Calculated properties

Formula	Symmetry	Functional	Remark	Magnetic moment per atom [μB/atom]
orthorhombic SnSbSe2Cl	Pnma, orthorhombic	r2SCAN+rVV10	-	0.0
tetragonal BaC4O4	I4/mcm, tetragonal	r²SCAN	-	0.0
tetragonal CaGeN	P4/nmm, tetragonal	r²SCAN	-	0.0
ZnSO4	I-4	HSE	-	0.0
monoclinic La2PdGa3	Cm, monoclinic	r²SCAN	-	0.0
monoclinic Ag2HgSnTe3S	Cm, monoclinic	r2SCAN+rVV10	-	0.0
orthorhombic Sm2Ir2Ga	Immm, orthorhombic	r²SCAN	4f moments left out	0.0
hexagonal Hf6FePb2	P-62m, hexagonal	r²SCAN	the magnetic order is undecided	0.0
cubic RbAlO2	Fd-3m, cubic	r²SCAN	-	0.0
Ba3Zn4	Cmcm	r²SCAN	-	0.0
Y2GeP	Cmcm	HSE	-	0.0
Ti8C2N3	C2/m	r²SCAN	-	0.0
MgHf3Pt2	Pmc21	r²SCAN	-	0.0
cubic CuInAl4S8	F-43m, cubic	r²SCAN	-	0.0
ThCr2Si2-type PrCo2P2	-	r²SCAN	4f moments left out	0.3
scheelite-type BaMoO4	I41/a, tetragonal	r2SCAN+rVV10	-	0.0
orthorhombic Ca2Rh3As3	Immm, orthorhombic	r²SCAN	-	0.0
MgGa2GeN4	I-42m	r²SCAN	-	0.0
ikunolite (Bi4S3)	-	r²SCAN	-	0.0
rhombohedral MgZnSe2	R3m, rhombohedral	HSE	-	0.0
triclinic Ni3Fe4(PO4)6	P-1, triclinic	r2SCAN+U	-	0.0
orthorhombic Ti63Fe	Fmm2, orthorhombic	GGA-PBEsol	-	0.0
orthorhombic CsTeF5	Pnma, orthorhombic	r2SCAN+rVV10	-	0.0
Ag5Hg	Cmmm	r2SCAN+rVV10	-	0.0
tetragonal Cs2Hg6S7	P42nm, tetragonal	r2SCAN+rVV10	-	0.0
monoclinic Hg16Be16Te31S	C2, monoclinic	HSEsol	-	0.0
tetragonal CaRh2Sn2	P4/nmm, tetragonal	r²SCAN	-	0.0
orthorhombic NaPd3Si2	Imm2, orthorhombic	r²SCAN	-	0.0
Lu5Si4	P41212	r²SCAN	-	0.0
orthorhombic Li2GeTe3	Imm2, orthorhombic	r2SCAN+rVV10	-	0.0
monoclinic Ba2Mg2P3	C2/m, monoclinic	r2SCAN+rVV10	-	0.0
hexagonal Ag2Ga	P-62m, hexagonal	MS2	-	0.0